Computed values

formula	symmetry	functional	result
Cs₂CuCl₃	C2/c	r²SCAN+rVV10	shortest Cu–Cl bond length 2.23 angstrom; shortest Cs–Cl bond length 3.41 angstrom
Y₂InGe₂	P4/mbm	r2SCAN meta-GGA	ΔH_f -0.81 eV/atom
LaZn₂Ga₅	Immm	r2SCAN meta-GGA	absorptive part of the interband relative permittivity at 3 eV 16; absorptive part of the interband relative permittivity at 5 eV 5.7
Tl3Cu2HgF9	C2	r²SCAN+U	ΔH_f -1.86 eV/atom
AgPdO₂	Pmna	r2SCAN meta-GGA	average Ag Bader charge 0.91 e; average Pd Bader charge 0.91 e; average O Bader charge -0.91 e
Yb₈Ge₃Sb₅	I4/mmm	r²SCAN+rVV10	(ρλ)_max (worst transport axis) 88.8 ×10⁻¹⁶ Ω m²; transport spin polarization 30 %
MnPdPtZn	I-4m2	r2SCAN meta-GGA	Pd quadrupolar coupling constant C_Q (absolute value) 91.6 MHz; highest-frequency Pd NQR line 27.5 MHz; EFG tensor eigenvalue V_zz for Zn -1.18 ×10²¹ V/m²; zinc electric field gradient (EFG) asymmetry parameter 0.00; Zn quadrupolar coupling constant C_Q (absolute value) 3.49 MHz; highest-frequency Zn NQR line 1.05 MHz
MgZn₂TeO₆	C2/c	r2SCAN meta-GGA	elastic stiffness C11 187 GPa; elastic stiffness C12 124 GPa; elastic stiffness C13 76.0 GPa; elastic stiffness C22 218 GPa; elastic stiffness C23 78.2 GPa; elastic stiffness C33 85.1 GPa